formula & case & theory & remark & initial-state Ga 1s binding-energy shift (relative to its element's mean in the defect-free film) [eV] & initial-state Ga 1s binding-energy shift (relative to the same atom without the defect) [eV] \\
\hline
amorphous In-Ga oxide (In:Ga = 1:2) & Ga atom (bonded to 4 O; 3.80 Å from the defect) at an O vacancy holding one H (charge +1; as H on metal; the missing O was bonded to 1 In and 2 Ga; nearest metals Ga at 1.7 Å, In at 2.0 Å, Ga at 2.6 Å, Ga at 3.3 Å and In at 3.4 Å) & r2SCAN & not checked against measurements; a learned potential made the glass; without the cell's charged background, about 0.2 eV higher per unit of positive charge; with the core hole its sign may differ & -0.01 & 0.12 \\
amorphous Ga$_2$O$_3$ & Ga atom (bonded to 4 O; 3.24 Å from the defect) at an O vacancy holding one H (charge +1; as H on metal; the missing O was bonded to 3 Ga; nearest metals Ga at 1.9 Å, Ga at 2.2 Å, Ga at 2.2 Å, Ga at 3.2 Å and Ga at 3.4 Å) & r2SCAN & not checked against measurements; a learned potential made the glass; without the cell's charged background, about 0.2 eV higher per unit of positive charge; with the core hole its sign may differ & 0.26 & 0.13 \\
amorphous ternary oxide containing gallium and zinc in a mole ratio of 5 to 1 & Ga atom (bonded to 4 O; 3.15 Å from the defect) at interstitial H (charge +1; as a hydroxyl; nearest metals Ga at 2.3 Å, Ga at 2.4 Å, Ga at 2.7 Å, Ga at 2.9 Å and Ga at 3.1 Å) & r2SCAN & not checked against measurements; a learned potential made the glass; without the cell's charged background, about 0.2 eV higher per unit of positive charge; with the core hole its sign may differ & 0.68 & 0.03 \\
amorphous ternary oxide containing indium and gallium in a mole ratio of 1 to 1 & Ga atom (neighbours O at 1.86, 1.88, 1.89, 1.97 and 1.98 Å; nearest metal Ga at 2.88 Å; 3.97 Å from the defect) at an O vacancy (charge +2; the missing O was bonded to 2 In and 1 Ga; nearest metals In at 2.1 Å, In at 2.7 Å, Ga at 3.0 Å, Ga at 3.0 Å and Ga at 3.2 Å) & r2SCAN & not checked against measurements; a learned potential made the glass; includes a lasting rearrangement of the glass; without the cell's charged background, about 0.2 eV higher per unit of positive charge; with the core hole its sign may differ & -0.39 & -0.25 \\
non-crystalline In–Ga–Zn oxide with [In]:[Ga]:[Zn] = 1:4:1 & Ga atom (bonded to 5 O; 2.92 Å from the defect) at interstitial H (charge -1; as a hydroxyl; nearest metals Ga at 2.3 Å, Ga at 2.5 Å, Ga at 2.5 Å, Ga at 2.9 Å and In at 3.3 Å) & r2SCAN & not checked against measurements; a learned potential made the glass; metals trap two of the electrons, and in HSE06 such forms are almost never as stable as charge +1; includes a lasting rearrangement of the glass; without the cell's charged background, about 0.2 eV higher per unit of positive charge; with the core hole its sign may differ & 0.00 & 0.13 \\
non-crystalline In–Ga–Zn oxide with [In]:[Ga]:[Zn] = 2:3:1 & Ga atom (bonded to 4 O; 3.79 Å from the defect) at interstitial H (charge -1; as a hydroxyl; nearest metals Ga at 2.5 Å, In at 2.7 Å, In at 2.8 Å, In at 3.0 Å and Ga at 3.0 Å) & r2SCAN & not checked against measurements; a learned potential made the glass; it may ionize in a larger cell; metals trap two of the electrons, and in HSE06 such forms are almost never as stable as charge +1; without the cell's charged background, about 0.2 eV higher per unit of positive charge; with the core hole its sign may differ & 0.02 & 0.00 \\
amorphous Ga-Zn oxide (Ga:Zn = 2:1) & Ga atom (bonded to 5 O; 2.54 Å from the defect) at interstitial H (charge -1; as a hydroxyl; nearest metals Zn at 2.2 Å, Zn at 2.5 Å, Ga at 2.5 Å, Ga at 2.7 Å and Ga at 2.7 Å) & r2SCAN & not checked against measurements; a learned potential made the glass; the structure isn't a minimum in HSE06; metals trap two of the electrons; includes a lasting rearrangement of the glass; without the cell's charged background, about 0.2 eV higher per unit of positive charge; with the core hole its sign may differ & -0.05 & -0.22 \\
amorphous In-Ga-Zn oxide (In:Ga:Zn = 3:1:1) & Ga atom (bonded to 4 O; 3.42 Å from the defect) at an O vacancy (charge +2; the missing O was bonded to 3 In; nearest metals In at 2.4 Å, In at 2.5 Å, In at 3.0 Å, Zn at 3.1 Å and In at 3.2 Å) & r2SCAN & not checked against measurements; a learned potential made the glass; without the cell's charged background, about 0.2 eV higher per unit of positive charge; with the core hole its sign may differ & -0.07 & 0.07 \\
amorphous ternary oxide containing indium and gallium in a mole ratio of 2 to 1 & Ga atom (bonded to 5 O; 3.47 Å from the defect) at an O vacancy holding one H (charge -1; as H on metal; the missing O was bonded to 3 In and 1 Ga; nearest metals In at 1.9 Å, Ga at 2.1 Å, In at 2.1 Å, In at 2.6 Å and In at 3.3 Å) & r2SCAN & not checked against measurements; a learned potential made the glass; the structure isn't a minimum in HSE06; it may ionize in a larger cell; metals trap two of the electrons, and in HSE06 such forms are almost never as stable as charge +1; without the cell's charged background, about 0.2 eV higher per unit of positive charge; with the core hole its sign may differ & -0.02 & 0.18 \\
amorphous ternary oxide containing indium and gallium in a mole ratio of 1 to 5 & Ga atom (bonded to 5 O; to 4 O without the defect; 3.85 Å from the defect) at an O vacancy (charge 0; the missing O was bonded to 3 Ga; nearest metals Ga at 1.4 Å, Ga at 1.8 Å, Ga at 2.2 Å, Ga at 3.4 Å and Ga at 3.4 Å) & r2SCAN & not checked against measurements; a learned potential made the glass; with the core hole its sign may differ & 0.05 & -0.15 \\
amorphous ternary oxide containing gallium and zinc in a mole ratio of 1 to 1 & Ga atom (with a share of the trapped electrons; neighbours O at 1.85, 1.96 and 2.06 Å; nearest metal Ga at 2.49 Å; 1.22 Å from the defect) at an O vacancy (charge 0; the missing O was bonded to 2 Ga and 2 Zn; nearest metals Ga at 1.2 Å, Ga at 1.6 Å, Zn at 2.4 Å, Zn at 2.4 Å and Zn at 3.4 Å) & r2SCAN & not checked against measurements; a learned potential made the glass; with the core hole its sign may differ & 0.41 & 0.32 \\
amorphous ternary oxide containing indium and gallium in a mole ratio of 3 to 1 & Ga atom (bonded to 4 O; 3.96 Å from the defect) at interstitial H (charge +1; as a hydroxyl; nearest metals Ga at 2.2 Å, In at 2.6 Å, In at 2.6 Å, In at 2.7 Å and In at 2.7 Å) & r2SCAN & not checked against measurements; a learned potential made the glass; without the cell's charged background, about 0.2 eV higher per unit of positive charge; with the core hole its sign may differ & -0.48 & 0.11 \\
amorphous In-Ga-Zn oxide (In:Ga:Zn = 2:1:2) & Ga atom (bonded to 5 O; 3.12 Å from the defect) at an O vacancy with one H 3.5 Å away (charge -1; as H on metal; the missing O was bonded to 2 In and 1 Zn; the metals nearest to the vacant site are In at 1.6 Å, Zn at 1.7 Å, Zn at 1.8 Å, In at 3.6 Å and Zn at 4.0 Å) & r2SCAN & not checked against measurements; a learned potential made the glass; metals trap two of the electrons, and in HSE06 such forms are almost never as stable as charge +1; without the cell's charged background, about 0.2 eV higher per unit of positive charge; with the core hole its sign may differ & 0.26 & 0.12 \\
non-crystalline In–Ga–Zn oxide with [In]:[Ga]:[Zn] = 1:2:1 & Ga atom (bonded to 4 O; 2.70 Å from the defect) at an O vacancy holding one H (charge +1; as H on metal; the missing O was bonded to 2 Ga and 1 Zn; nearest metals Ga at 1.6 Å, Zn at 2.6 Å, Ga at 2.7 Å, Ga at 2.9 Å and Ga at 3.1 Å) & r2SCAN & not checked against measurements; a learned potential made the glass; without the cell's charged background, about 0.2 eV higher per unit of positive charge; with the core hole its sign may differ & 0.44 & 0.44 \\
amorphous ternary oxide containing gallium and zinc in a mole ratio of 1 to 2 & Ga atom (bonded to 4 O; 3.93 Å from the defect) at an O vacancy holding one H (charge -1; as H on metal; the missing O was bonded to 1 Ga and 2 Zn; nearest metals Zn at 1.3 Å, Zn at 2.0 Å, Ga at 2.7 Å, Ga at 3.2 Å and Ga at 3.4 Å) & r2SCAN & not checked against measurements; a learned potential made the glass; metals trap two of the electrons, and in HSE06 such forms are almost never as stable as charge +1; without the cell's charged background, about 0.2 eV higher per unit of positive charge; with the core hole its sign may differ & -0.01 & -0.03 \\
amorphous In-Ga-Zn oxide (In:Ga:Zn = 5:1:6) & Ga atom (bonded to 5 O; to 4 O without the defect; 3.31 Å from the defect) at an O vacancy (charge +2; the missing O was bonded to 2 In and 2 Zn; nearest metals Zn at 2.2 Å, In at 2.2 Å, Zn at 2.6 Å, In at 2.6 Å and Ga at 3.3 Å) & r2SCAN & not checked against measurements; a learned potential made the glass; without the cell's charged background, about 0.2 eV higher per unit of positive charge; with the core hole its sign may differ & 0.19 & -0.20 \\
InGaZnO$_4$ (amorphous, low density, 4.75 g/cm³) & Ga atom (bonded to 4 O; to 5 O without the defect; 2.18 Å from the defect) at an O vacancy (charge +2; the missing O was bonded to 1 In, 1 Ga and 2 Zn; nearest metals Zn at 1.9 Å, Ga at 2.2 Å, In at 2.6 Å, Zn at 2.7 Å and Zn at 3.0 Å) & r2SCAN & not checked against measurements; a learned potential made the glass; includes a lasting rearrangement of the glass; without the cell's charged background, about 0.2 eV higher per unit of positive charge; with the core hole its sign may differ & -0.05 & -0.39 \\
non-crystalline In–Ga–Zn oxide with [In]:[Ga]:[Zn] = 1:3:6 & Ga atom (with a share of the trapped electrons; neighbours O at 1.91, 1.92 and 1.96 Å; nearest metal Zn at 2.49 Å; 1.54 Å from the defect) at an O vacancy with one H 2.9 Å away (charge -1; as H on metal; the missing O was bonded to 1 Ga and 2 Zn; the metals nearest to the vacant site are Ga at 1.5 Å, Zn at 1.7 Å, Zn at 1.8 Å, Zn at 2.7 Å and Ga at 3.3 Å) & r2SCAN & not checked against measurements; a learned potential made the glass; metals trap two of the electrons, and in HSE06 such forms are almost never as stable as charge +1; without the cell's charged background, about 0.2 eV higher per unit of positive charge; with the core hole its sign may differ & 0.09 & 0.14 \\
amorphous ternary oxide containing gallium and zinc in a mole ratio of 1 to 5 & Ga atom (bonded to 4 O and 1 H; to 4 O without the defect; 1.84 Å from the defect) at an O vacancy holding one H (charge -1; as H on metal; the missing O was bonded to 1 Ga and 3 Zn; nearest metals Ga at 1.6 Å, Zn at 1.8 Å, Zn at 2.1 Å, Zn at 2.7 Å and Ga at 3.2 Å) & r2SCAN & not checked against measurements; a learned potential made the glass; metals trap two of the electrons, and in HSE06 such forms are almost never as stable as charge +1; without the cell's charged background, about 0.2 eV higher per unit of positive charge; with the core hole its sign may differ & 0.01 & -0.15 \\
amorphous In-Ga-Zn oxide (In:Ga:Zn = 5:1:3) & Ga atom (bonded to 4 O; 2.84 Å from the defect) at interstitial H (charge +1; as a hydroxyl; nearest metals Ga at 2.3 Å, In at 2.5 Å, Ga at 2.8 Å, In at 2.9 Å and Zn at 3.0 Å) & r2SCAN & not checked against measurements; a learned potential made the glass; includes a lasting rearrangement of the glass; without the cell's charged background, about 0.2 eV higher per unit of positive charge; with the core hole its sign may differ & -0.36 & -0.36 \\
non-crystalline In–Ga–Zn oxide with [In]:[Ga]:[Zn] = 1:1:2 & Ga atom (bonded to 4 O; 3.08 Å from the defect) at interstitial H (charge +1; as a hydroxyl; nearest metals In at 2.7 Å, In at 2.8 Å, Zn at 2.9 Å, Zn at 2.9 Å and Ga at 3.1 Å) & r2SCAN & not checked against measurements; a learned potential made the glass; without the cell's charged background, about 0.2 eV higher per unit of positive charge; with the core hole its sign may differ & -0.10 & 0.01 \\
non-crystalline In–Ga–Zn oxide with [In]:[Ga]:[Zn] = 3:2:1 & Ga atom (bonded to 4 O; 3.73 Å from the defect) at an O vacancy holding one H (charge +1; as H on metal; the missing O was bonded to 1 In, 1 Ga and 2 Zn; nearest metals Ga at 1.9 Å, Zn at 2.3 Å, In at 2.5 Å, Zn at 2.6 Å and Ga at 3.2 Å) & r2SCAN & not checked against measurements; a learned potential made the glass; includes a lasting rearrangement of the glass; without the cell's charged background, about 0.2 eV higher per unit of positive charge; with the core hole its sign may differ & 0.12 & -0.15 \\
non-crystalline In–Ga–Zn oxide with [In]:[Ga]:[Zn] = 10:1:1 & Ga atom (bonded to 5 O; 3.88 Å from the defect) at interstitial H (charge +1; as a hydroxyl; nearest metals Zn at 2.5 Å, In at 2.7 Å, In at 2.8 Å, In at 2.8 Å and In at 3.4 Å) & r2SCAN & not checked against measurements; a learned potential made the glass; without the cell's charged background, about 0.2 eV higher per unit of positive charge; with the core hole its sign may differ & 0.12 & -0.03 \\
non-crystalline In–Ga–Zn oxide with [In]:[Ga]:[Zn] = 1:3:2 & Ga atom (bonded to 4 O; 3.26 Å from the defect) at an O vacancy (charge 0; the missing O was bonded to 1 In and 2 Ga; nearest metals Ga at 1.8 Å, In at 1.8 Å, Ga at 2.8 Å, Ga at 3.3 Å and Zn at 3.3 Å) & r2SCAN & not checked against measurements; a learned potential made the glass; with the core hole its sign may differ & -0.03 & -0.23 \\